Calculated properties

| Compound | Symmetry | Method | Volume per atom [Å^3/atom] |
|---|---|---|---|
| PtZr₃SSe₇ | P3m1 | rVV10 | 25 |
| GaAlNP | P3m1 | DFT-PBEsol | 15 |